According to r²SCAN+U, MnAlO3 (space group P-1) has a Bader partial charge averaged over Mn sites of 1.83 e, a Bader partial charge averaged over Al sites of 2.59 e and a Bader partial charge averaged over O sites of -1.47 e.
At the DFT-r2SCAN level, K2Pt(CN)6 (space group P-31m) shows a Bader partial charge averaged over K sites of 0.90 e, a Bader partial charge averaged over Pt sites of 1.07 e, a Bader partial charge averaged over C sites of 0.91 e and a Bader partial charge averaged over N sites of -1.39 e.
At the DFT-r2SCAN level, Mn3Ir (space group P4/mmm) shows a Bader partial charge averaged over Mn sites of 0.42 e and a Bader partial charge averaged over Ir sites of -1.27 e.
According to DFT-r2SCAN, La2ZnIn3 (space group Fmmm) has a Bader partial charge averaged over La sites of 1.33 e, a Bader partial charge averaged over Zn sites of -0.45 e and a Bader partial charge averaged over In sites of -0.74 e.
According to DFT-r2SCAN, NaZnUN3 (space group P21/m) has a Bader partial charge averaged over Na sites of 0.85 e, a Bader partial charge averaged over Zn sites of 1.06 e, a Bader partial charge averaged over U sites of 2.49 e and a Bader partial charge averaged over N sites of -1.47 e.
According to r²SCAN+rVV10, KInZrBr6 (space group P-31c) has a Bader partial charge averaged over K sites of 0.86 e, a Bader partial charge averaged over In sites of 0.79 e, a Bader partial charge averaged over Zr sites of 2.26 e and a Bader partial charge averaged over Br sites of -0.65 e.
At the r²SCAN+U level, CuF2 (space group Pbcn) shows a Bader partial charge averaged over Cu sites of 1.46 e and a Bader partial charge averaged over F sites of -0.73 e.
According to DFT-r2SCAN, Sr3Ga2Al2 (space group C2/m) has a Bader partial charge averaged over Sr sites of 1.32 e, a Bader partial charge averaged over Ga sites of -1.49 e and a Bader partial charge averaged over Al sites of -0.49 e.
At the r²SCAN+rVV10 level, C13H13ClN2O (space group P-1) shows a Bader partial charge averaged over C sites of 0.11 e, a Bader partial charge averaged over H sites of 0.25 e, a Bader partial charge averaged over O sites of -1.25 e, a Bader partial charge averaged over N sites of -1.35 e and a Bader partial charge averaged over Cl sites of -0.77 e.
At the DFT-r2SCAN level, Co2GaGe (space group P4/mmm) shows a Bader partial charge averaged over Co sites of -0.22 e, a Bader partial charge averaged over Ga sites of 0.41 e and a Bader partial charge averaged over Ge sites of 0.03 e.
At the DFT-r2SCAN level, BaPd2SnSb (space group P4/nmm) shows a Bader partial charge averaged over Ba sites of 1.30 e, a Bader partial charge averaged over Pd sites of -0.71 e, a Bader partial charge averaged over Sn sites of 0.19 e and a Bader partial charge averaged over Sb sites of -0.07 e.
At the DFT-r2SCAN level, Y3Pt4Zn2 (space group C2/m) shows a Bader partial charge averaged over Y sites of 1.82 e, a Bader partial charge averaged over Pt sites of -1.45 e and a Bader partial charge averaged over Zn sites of 0.18 e.
According to r²SCAN+rVV10, La5Sn2Te2 (space group Cmce) has a Bader partial charge averaged over La sites of 1.26 e, a Bader partial charge averaged over Sn sites of -1.67 e and a Bader partial charge averaged over Te sites of -1.48 e.
At the DFT-r2SCAN level, Sc3PdN (space group Pm-3m) shows a Bader partial charge averaged over Sc sites of 1.55 e, a Bader partial charge averaged over Pd sites of -2.64 e and a Bader partial charge averaged over N sites of -2.02 e.
At the DFT-r2SCAN level, K2Mg2O3 (space group P21/c) shows a Bader partial charge averaged over K sites of 0.78 e, a Bader partial charge averaged over Mg sites of 1.72 e and a Bader partial charge averaged over O sites of -1.67 e.
At the DFT-r2SCAN level, PdAuAl4 (space group P4/mmm) shows a Bader partial charge averaged over Pd sites of -3.55 e, a Bader partial charge averaged over Au sites of -3.48 e and a Bader partial charge averaged over Al sites of 1.76 e.
According to DFT-r2SCAN, CdZnO2 (space group Pc) has a Bader partial charge averaged over Cd sites of 1.23 e, a Bader partial charge averaged over Zn sites of 1.27 e and a Bader partial charge averaged over O sites of -1.25 e.
According to DFT-r2SCAN, ScPt3Zn2 (space group P-3m1) has a Bader partial charge averaged over Sc sites of 1.69 e, a Bader partial charge averaged over Pt sites of -0.96 e and a Bader partial charge averaged over Zn sites of 0.60 e.
According to r²SCAN+rVV10, Sr2ZnBi2 (space group Cmc21) has a Bader partial charge averaged over Sr sites of 1.38 e, a Bader partial charge averaged over Zn sites of 0.09 e and a Bader partial charge averaged over Bi sites of -1.43 e.
According to r²SCAN+rVV10, C18H14N4O2 (space group P-1) has a Bader partial charge averaged over C sites of 0.32 e, a Bader partial charge averaged over H sites of 0.15 e, a Bader partial charge averaged over O sites of -1.24 e and a Bader partial charge averaged over N sites of -1.31 e.
According to r²SCAN+rVV10, C16H12I2N4 (space group P21/c) has a Bader partial charge averaged over C sites of 0.14 e, a Bader partial charge averaged over H sites of 0.08 e, a Bader partial charge averaged over N sites of -0.89 e and a Bader partial charge averaged over I sites of 0.18 e.
According to r²SCAN+U, Sr2NiRhO6 (space group P21/c) has a Bader partial charge averaged over Sr sites of 1.64 e, a Bader partial charge averaged over Ni sites of 1.41 e, a Bader partial charge averaged over Rh sites of 1.96 e and a Bader partial charge averaged over O sites of -1.11 e.
At the DFT-r2SCAN level, YZr5In6 (space group Immm) shows a Bader partial charge averaged over Y sites of 1.33 e, a Bader partial charge averaged over Zr sites of 0.85 e and a Bader partial charge averaged over In sites of -0.93 e.
According to DFT-r2SCAN, RhBO3 (space group R-3c) has a Bader partial charge averaged over Rh sites of 1.50 e, a Bader partial charge averaged over B sites of 2.42 e and a Bader partial charge averaged over O sites of -1.30 e.
According to DFT-r2SCAN, La12MgFe6 (space group Im-3) has a Bader partial charge averaged over La sites of 0.72 e, a Bader partial charge averaged over Mg sites of -1.00 e and a Bader partial charge averaged over Fe sites of -1.21 e.
According to DFT-r2SCAN, Sr4ZnSi3 (space group Pmm2) has a Bader partial charge averaged over Sr sites of 1.30 e, a Bader partial charge averaged over Zn sites of -0.99 e and a Bader partial charge averaged over Si sites of -1.40 e.
According to r²SCAN+rVV10, K7NbAs4 (space group Pmn21) has a Bader partial charge averaged over K sites of 0.74 e, a Bader partial charge averaged over Nb sites of 1.32 e and a Bader partial charge averaged over As sites of -1.62 e.
At the r²SCAN+rVV10 level, C18H20Cl6N2O2Pt (space group P-1) shows a Bader partial charge averaged over N sites of -1.38 e, a Bader partial charge averaged over H sites of 0.26 e, a Bader partial charge averaged over Pt sites of 1.09 e, a Bader partial charge averaged over C sites of 0.09 e, a Bader partial charge averaged over O sites of -1.21 e and a Bader partial charge averaged over Cl sites of -0.46 e.
According to r²SCAN+rVV10, La4PTe2Se (space group P2/m) has a Bader partial charge averaged over La sites of 1.55 e, a Bader partial charge averaged over P sites of -1.96 e, a Bader partial charge averaged over Te sites of -1.36 e and a Bader partial charge averaged over Se sites of -1.52 e.
According to DFT-r2SCAN, Ti3ON (space group R3c) has a Bader partial charge averaged over Ti sites of 1.13 e, a Bader partial charge averaged over O sites of -1.47 e and a Bader partial charge averaged over N sites of -1.93 e.
According to r²SCAN+rVV10, TaNi2Te2Se (space group P21/m) has a Bader partial charge averaged over Ni sites of -0.07 e, a Bader partial charge averaged over Ta sites of 1.44 e, a Bader partial charge averaged over Te sites of -0.36 e and a Bader partial charge averaged over Se sites of -0.58 e.
According to DFT-r2SCAN, Li3TaO4 (space group I4/mmm) has a Bader partial charge averaged over Li sites of 0.90 e, a Bader partial charge averaged over Ta sites of 2.97 e and a Bader partial charge averaged over O sites of -1.41 e.